Calculated properties

We ran ωB97M-V//ωB97X-D3(BJ) on the gas-phase ion-pair formation e⁻ + Bi(OMe)2 → Bi(OMe)⁻ + OCH3⁺ (rearranged) + e⁻ (remark: not checked against measurements) and found that its thermodynamic energy threshold E_thr at 0 K is 8.02 eV.

We ran r2SCAN+rVV10//rev-vdW-DF2 on CHOH on the Al-terminated (110) surface of Al3Ta (remark: the same calculation in rev-vdW-DF2 missed its lab check) and found that its reaction energy to form it from the gases CH4, H2O and H2 is 1.93 eV.

When the W-S pair (W on Cu's site and S on Cu's site) in Cu (Fm-3m) (108-site supercell, 3.96 Å apart, on lattice sites 3.57 Å apart, sharing no host neighbours) is calculated with PBEsol on rescaled r2SCAN geometries (remark: the same calculation in r2SCAN missed its lab check on indium's pairs in Cu and Ag; the interaction reaches far, so further shells and periodic images may matter), the binding energy of the complex (positive if association is favoured) is -0.152 eV.

We ran r²SCAN on the pair formed by an off-center O_Ir substitutional defect and an interstitial H atom in Ir (Fm-3m) (108-site cell, pair separation 2.13 Å, no common host neighbours, H with 2 and O with 3 Ir neighbours) and found that its V_rel(pair) − ΣV_rel(isolated defects) is -0.5 Å3, its maximum host-atom displacement is 0.13 angstrom, its Bader charge on H is 0.02 e, its minimum H-Ir distance is 1.80 angstrom, its Bader charge on O is -0.80 e and its minimum O-Ir distance is 1.99 angstrom.

When Ta in an interstitial position (Ta_i) in monoclinic HfO2 (P21/c) (total magnetic moment 1 μB for q = -2 and 0 μB for q = -3) is calculated with HISS + one-dimensional multiphonon theory with HSE06 coupling (remark: one charge is never the lowest (negative U); the carrier changes its orbital on the way; such values missed their lab check badly, and real capture can be far faster), the direct nonradiative multiphonon electron capture cross section at T = 300 K, initial charge state -2 is 2.6e-22 cm².

When the reaction Si-H + HBr → Si-Br + H2 of one molecule with one Si-H bond in amorphous hydrogenated silicon carbonitride (a-SiCN:H) containing 39 at.% hydrogen (Si36N22C28H54 model) (at the bond with the lowest TS energy found) is calculated with r2SCAN on r2SCAN+rVV10 geometries (remark: barely checked against measurements; the glass is a bond-switching model; probably about 0.2 eV too low, to judge by coupled cluster on molecules), the reaction barrier measured from the molecule's most stable state beside the bond is 0.71 eV.

We ran r²SCAN on a Si dangling bond (backed by three Si, a model of the Pb1 centre) with N in place of the Si near the interface of Si(001)/SiO2 system (0.7 Å deep in Si, measured from interface 2) (remark: one site in one model; shallow levels aren't counted) and found that its charge state stable for all Fermi levels in the Si band gap is 0.00 e.

We ran BEEF-vdW on rev-vdW-DF2 geometries on an ordered monolayer of the thiol C2H6S (R-SH → RS* + ½ H2, R = ethyl) on clean Ag(111) (areal density 4.63 nm⁻², 1-molecule supercell) (remark: not checked against measurements; without the metal adatoms that real thiolates bind) and found that its reaction energy per molecule relative to the uncoated surface and gas-phase molecules (negative = favorable) is -0.44 eV.